Calculated properties

We ran GGA-PBEsol on hcp Cu and found that its θD from elastic constants is 368.3 K. When Cu (Fm-3m) is measured, the Debye temperature is 342 K (from elastic constants).

We ran GGA-PBE on gallium scandium indium nitride (GaScInN3) [P3m1] and found that its θD from elastic constants is 550.4 K.

We ran PBE+D4 on rock-salt InN [Fm-3m] and found that its θD from elastic constants is 494.3 K. As measured, InN (wurtzite, P63mc) has a Debye temperature of 660 K (calorimetric, calorimetry).

We ran PET-OMAD-S (machine-learned potential) on B4PAsSb2 [Cm] and found that its θD from elastic constants is 544.5 K.

When intermetallic Pb3Sn [R3m] is calculated with GGA-PBE, the θD from elastic constants is 119.5 K.

When Co [Fm-3m] is calculated with GGA-PBE, the θD from elastic constants is 509.6 K. As measured, Co (Fm-3m) has a Debye temperature of 410 K (cubic).

We ran MACE-MPA-0 (machine-learned potential) on Al3P2Sb [Imm2] and found that its θD from elastic constants is 403.3 K.

When barium lanthanum niobium oxide (Ba2LaNbO6) [C2/m] is calculated with PBE+D3(BJ), the θD from elastic constants is 347.6 K.

We ran GGA-PBE on indium sulfide (InS) [Pnnm] and found that its θD from elastic constants is 196.5 K.

We ran AM05 on NaCl-type NaBr and found that its θD from elastic constants is 208.7 K. In experiments on it, the Debye temperature is 225 K (cubic, single crystal).

We ran GGA-PBE on silver copper mercury iodide (AgCuHgI4) [P222] and found that its θD from elastic constants is 110.4 K.

We ran MACE-MPA-0 (machine-learned potential) on ZnMnSeTe [Pm] and found that its θD from elastic constants is 231.4 K.

We ran GGA-PBEsol on SiGe [R-3m] and found that its θD from elastic constants is 448.9 K.

We ran GGA-PBE on InGa2P2Sb [Imm2] and found that its θD from elastic constants is 302.0 K.

When wurtzite BP is calculated with vdW-DF-C09, the θD from elastic constants is 1049 K. In the lab, BP (F-43m) shows a Debye temperature of 985 K.

We ran DFT-LDA on ordered Zn0.8Hg0.2Te [Imm2] and found that its θD from elastic constants is 208.5 K.

We ran GGA-PBEsol on alpha-CaGe2 and found that its θD from elastic constants is 322.2 K.

We ran GGA-PBE on ordered Mg0.5Zn0.5O [Cm] and found that its θD from elastic constants is 475.1 K.

We ran GGA-PBEsol on gallium aluminum indium nitride (GaAlInN3) [P3m1] and found that its θD from elastic constants is 668.0 K.

When calcium magnesium antimonide (CaMg2Sb2) [P-3m1] (constrained to the CaMg2Bi2 lattice) is calculated with GGA-PBEsol, the θD from elastic constants is 271.2 K.

When CuAu-type In0.5Ga0.5P is calculated with DFT-LDA, the θD from elastic constants is 356.1 K.

When In2GaB2Sb5 [Imm2] is calculated with MACE-MPA-0 (machine-learned potential), the θD from elastic constants is 208.7 K.

When indium gallium aluminum nitride (InGa3Al2N6) [Pm] is calculated with SevenNet-l3i5 (machine-learned potential), the θD from elastic constants is 577.9 K.

When WSiC2 [P3m1] is calculated with GGA-PBEsol, the θD from elastic constants is 532.0 K.